Crystal & Case & Method & Remark & Result \\
\hline
neutral Na atom interacting with a neutral Br atom in vacuum & lowest electronic state found, relative to the separate atoms & scalar-relativistic MP2 & not checked against measurements & V(r = 1.1 Å) 43.55 eV; V(r = 1.2 Å) 29.95 eV; V(r = 1.3 Å) 20.64 eV; V(r = 1.4 Å) 13.83 eV; V(r = 1.5 Å) 8.699 eV; V(r = 1.6 Å) 4.847 eV \\
an isolated pair of neutral C and Ni atoms & lowest electronic state found, relative to the separate atoms & scalar-relativistic LDA & not checked against measurements & V(r = 0.8 Å) 48.31 eV; V(r = 0.9 Å) 25.21 eV; V(r = 1 Å) 11.97 eV; V(r = 1.1 Å) 3.980 eV; V(r = 1.2 Å) -0.890 eV; V(r = 1.3 Å) -3.746 eV \\
an isolated pair of neutral C and Tl atoms & lowest electronic state found, relative to the separate atoms & scalar-relativistic CCSD(T) & not checked against measurements & V(r = 0.6 Å) 447.2 eV; V(r = 0.7 Å) 258.5 eV \\
neutral F atom interacting with a neutral Cu atom in vacuum & lowest electronic state found, relative to the separate atoms & scalar-relativistic CCSD(T) & not checked against measurements & V(r = 0.45 Å) 688.7 eV; V(r = 0.5 Å) 491.1 eV; V(r = 0.6 Å) 266.2 eV; V(r = 0.7 Å) 153.7 eV; V(r = 0.8 Å) 91.34 eV; V(r = 0.9 Å) 53.60 eV \\
neutral Be atom interacting with a neutral Lu atom in vacuum & lowest electronic state found, relative to the separate atoms & scalar-relativistic Hartree-Fock & not checked against measurements & V(r = 1 Å) 41.60 eV; V(r = 1.1 Å) 27.60 eV; V(r = 1.2 Å) 18.87 eV; V(r = 1.3 Å) 13.37 eV; V(r = 1.4 Å) 9.772 eV; V(r = 1.5 Å) 7.229 eV \\
neutral Tc atom interacting with a neutral Cs atom in vacuum & lowest electronic state found, relative to the separate atoms & scalar-relativistic MP2 & not checked against measurements & V(r = 1.4 Å) 50.98 eV; V(r = 1.5 Å) 33.37 eV; V(r = 1.6 Å) 21.42 eV; V(r = 1.8 Å) 8.079 eV; V(r = 2 Å) 2.924 eV; V(r = 2.2 Å) 1.226 eV \\
neutral Rb atom interacting with a neutral Ru atom in vacuum & lowest electronic state found, relative to the separate atoms & scalar-relativistic Hartree-Fock & not checked against measurements & V(r = 0.3 Å) 9941.4 eV; V(r = 0.35 Å) 6690.1 eV; V(r = 0.4 Å) 4749.6 eV; V(r = 0.45 Å) 3374.3 eV; V(r = 0.5 Å) 2409.4 eV; V(r = 0.6 Å) 1333.9 eV \\
isolated neutral Ba–Ba atom pair & lowest electronic state found, relative to the separate atoms & scalar-relativistic ωB97M-V & not checked against measurements & V(r = 0.35 Å) 10917.1 eV; V(r = 0.4 Å) 7532.9 eV; V(r = 0.45 Å) 5382.7 eV; V(r = 0.5 Å) 3843.8 eV; V(r = 0.6 Å) 2104.0 eV; V(r = 0.7 Å) 1285.4 eV \\
neutral Ar atom interacting with a neutral Bi atom in vacuum & lowest electronic state found, relative to the separate atoms & scalar-relativistic PBE0 & not checked against measurements; lacks spin-orbit coupling, which matters here & V(r = 2.8 Å) 0.705 eV; V(r = 3 Å) 0.387 eV; V(r = 3.25 Å) 0.178 eV; V(r = 3.5 Å) 0.079 eV; V(r = 3.75 Å) 0.032 eV \\
neutral Se atom interacting with a neutral In atom in vacuum & lowest electronic state found, relative to the separate atoms & scalar-relativistic ωB97M-V & not checked against measurements & V(r = 0.3 Å) 10033.0 eV; V(r = 0.35 Å) 6778.4 eV; V(r = 0.45 Å) 3388.2 eV; V(r = 0.5 Å) 2428.1 eV; V(r = 0.6 Å) 1355.9 eV; V(r = 0.7 Å) 814.0 eV \\
neutral Be atom interacting with a neutral Mn atom in vacuum & lowest electronic state found, relative to the separate atoms & scalar-relativistic r2SCAN & not checked against measurements & V(r = 1.4 Å) 3.271 eV; V(r = 1.5 Å) 2.141 eV; V(r = 1.6 Å) 1.371 eV; V(r = 1.8 Å) 0.491 eV; V(r = 2 Å) -0.197 eV; V(r = 2.2 Å) -0.395 eV \\
neutral Hf atom interacting with a neutral Pt atom in vacuum & lowest electronic state found, relative to the separate atoms & scalar-relativistic CCSD(T) & not checked against measurements; lacks spin-orbit coupling, which matters here & V(r = 1.1 Å) 170.5 eV; V(r = 1.2 Å) 103.6 eV; V(r = 1.3 Å) 62.50 eV; V(r = 1.4 Å) 36.70 eV; V(r = 1.5 Å) 20.31 eV; V(r = 1.6 Å) 9.966 eV \\
neutral Ca atom interacting with a neutral Cu atom in vacuum & lowest electronic state found, relative to the separate atoms & scalar-relativistic CCSD(T) & not checked against measurements & V(r = 0.25 Å) 6609.1 eV; V(r = 0.3 Å) 4242.3 eV; V(r = 0.35 Å) 2864.1 eV; V(r = 0.4 Å) 2027.9 eV; V(r = 0.45 Å) 1484.7 eV; V(r = 0.5 Å) 1083.9 eV \\
neutral Ni atom interacting with a neutral Sn atom in vacuum & lowest electronic state found, relative to the separate atoms & scalar-relativistic Hartree-Fock & not checked against measurements & V(r = 0.7 Å) 649.4 eV; V(r = 0.8 Å) 399.8 eV; V(r = 0.9 Å) 253.8 eV; V(r = 1 Å) 163.4 eV; V(r = 1.1 Å) 103.8 eV; V(r = 1.2 Å) 66.21 eV \\
neutral Cd atom interacting with a neutral Lu atom in vacuum & lowest electronic state found, relative to the separate atoms & scalar-relativistic ωB97M-V & not checked against measurements & V(r = 0.9 Å) 398.6 eV; V(r = 1 Å) 247.3 eV; V(r = 1.1 Å) 158.4 eV; V(r = 1.2 Å) 103.9 eV; V(r = 1.3 Å) 69.06 eV; V(r = 1.4 Å) 46.47 eV \\
neutral Pb atom interacting with a neutral Bi atom in vacuum & lowest electronic state found, relative to the separate atoms & scalar-relativistic MP2 & not checked against measurements; lacks spin-orbit coupling, which matters here & V(r = 2 Å) 4.259 eV; V(r = 2.2 Å) 0.285 eV; V(r = 2.4 Å) -1.381 eV; V(r = 2.6 Å) -1.804 eV \\